DFT results

[RPBE//rev-vdW-DF2] the reaction cyclo[C(CHC)CCHCHCH]* + O* → cyclo[C(CHC)CCCHCH]* + OH* on Ru(0001) (remark: not checked against measurements): reaction energy (each species adsorbed separately) = 0.73 eV
[r²SCAN+rVV10//rev-vdW-DF2] CH₃CHCH* dissociation to CH₃CCH* + H* at the (110) surface of molybdenum (remark: not checked against measurements): reaction energy (each species adsorbed separately) = -1.30 eV